monoclinic sodium neptunium sulfide Na3NpS4 in P2/c, No. 13
functional: r²SCAN
distance to the next valence band of its spin: 0.13 eV

monoclinic barium cobalt nitride Ba2CoN2 in C2/m, No. 12
functional: r²SCAN
distance to the next valence band of its spin: 0.38 eV